Computed values

According to DFT-HSE06, an O vacancy with added H near the interface of SiO2 on Si0.75Ge0.25(001) strained to Si (1.8 Å into the amorphous SiO2 from interface 1) (remark: one site in one model; shallow levels aren't counted; its depth differs with its charge) has a stable charge with the Fermi level at the VBM of Si0.75Ge0.25 of 1 e and a stable charge with the Fermi level at the CBM of Si0.75Ge0.25 of -1 e.